{"formula": "Ga2SSe", "sg": "P-6m2, hexagonal", "xc": "PBE+D3(BJ)", "a-axis lattice constant [angstrom]": 3.693, "c lattice constant [angstrom]": 15.70}
{"formula": "SeTe7W4", "sg": "Cm, monoclinic", "case": "neutral vacancy on the W sublattice (V_W) (site 2 of 4), supercell size: 24 atoms, reference: pure elements", "xc": "r²SCAN+rVV10", "energy of formation [eV]": 2.6}
{"formula": "M'-yttrium tantalate", "sg": "P2/c, monoclinic", "case": "neutral Ta-on-Y antisite (Ta_Y), supercell size: 24 atoms, reference: pure elements", "xc": "PBEsol", "remark": "doubtful: it includes the strain energy of another functional's geometry", "energy of formation [eV]": 5.8}
{"formula": "sodium niobate (NaNbO3)", "sg": "R3c, rhombohedral", "case": "(11-20)-oriented surface, 11.0 Å thick film", "xc": "r2SCAN", "EA [eV]": 3.7}
{"formula": "NaLiTaNbO6", "sg": "R3", "xc": "PBE", "polycrystalline shear wave velocity [km s⁻¹]": 3.150, "Debye temperature from elastic constants [K]": 459.8}
{"formula": "dicobalt carbide (Co2C)", "sg": "Pnnm, orthorhombic", "case": "(001)-oriented surface, 7.1 Å thick film", "xc": "LDA", "γ_surf [J/m2]": 3.4}
{"formula": "PdPb2", "sg": "I4/mcm", "case": "(101) surface, 6.7 Å film", "xc": "PBEsol", "γ_surf [J/m2]": 0.7}
{"formula": "Co2Cu(001)", "sg": "P2/m, monoclinic", "case": "18.2 Å thick film", "xc": "PBEsol", "magnetization M [μB per atom]": 1.1}
{"formula": "GeO4Si", "sg": "P21/c, monoclinic", "xc": "rigid-ion Morse (force field)", "cell volume per atom [Å3/atom]": 9}
{"formula": "MoN2W", "sg": "P3m1, trigonal", "case": "neutral interstitial O atom (O_i), supercell size: 32 atoms, reference: pure elements", "xc": "PBEsol", "energy of formation [eV]": 2.5}
{"formula": "vanadium monoboride (VB)", "sg": "Fm-3m, cubic", "case": "(110)-oriented surface, 6.1 Å thick film", "xc": "PBE", "DOS within ~0.2 eV of E_F [states/eV per atom]": 1.024}
{"formula": "WSSe", "sg": "C2/m", "case": "sheet, 1 layer", "xc": "HSE06@PBE", "E_vac − E_VBM [eV]": 5.5}